Simulation summary

When Sr substituting for Ca (site 2 of 3) in Ca5AuZn4 (space group P4/mmm) (10% Sr) is calculated with HSE, the average DOS within approximately ±0.4 eV of the Fermi level is 0.602 states/eV per atom.

We ran GFN1-xTB (tight binding) on trigonal Si5C3 (space group No. 156) and found that its average DOS within approximately ±0.4 eV of the Fermi level is 0.263 states/eV per atom.

When a Sc atom occupying an Y lattice site in γ-YPS (sublattice concentration 1/8) is calculated with DD-r2SCANH, the theoretical widest band gap in the vicinity of the Fermi level is 8.508 eV and the theoretical HOMO-LUMO energy gap ΔE_HL is 8.508 eV.

We ran PBEsol+DMFT on the (110) surface of Fe2NiGa (space group F-43m) (8.0 Å film) and found that its largest long-lived d-shell local moment in the paramagnetic state is 2.575 Bohr magnetons and its highest instantaneous on-site magnetic moment of the d electrons is 2.775 Bohr magnetons.